Simulation summary

We ran mBEEF on Ti3MoAl2 [P4/mmm] (on the lattice of Ti3MoGa2) and found that its DOS near E_F (about ±0.2 eV) is 0.602 states/eV per atom.
When NiCu2 [I4/mmm, no. 139] is calculated with LDA (VWN), the DOS near E_F (about ±0.2 eV) is 0.671 states/eV per atom and the ⟨v_F⟩ is 4.403 10⁵ m/s.
When LaEuPo2 [P4/mmm, no. 123] (shear strain of +0.75% between the [001] and [100] directions) is calculated with PBEsol+SOC, the DOS near E_F (about ±0.2 eV) is 0.683 states/eV per atom, the largest single-site spin moment (m_max) is 6.589 Bohr magnetons and the largest single-atom μ_orb (magnitude) is 0.137 Bohr magnetons.
We ran HISS on HfV5W2 [I4/mmm, no. 139] and found that its DOS near E_F (about ±0.2 eV) is 0.988 states/eV per atom.